Simulation summary

At the PBEsol+DMFT level, Ba2CaRuSe6 (C2/m) shows a largest screened d-shell local moment in the paramagnetic phase of 0.228 μ_B, a maximum short-time (τ = 0) d-shell moment of 1.302 μ_B and a quasiparticle mass enhancement of 1.209.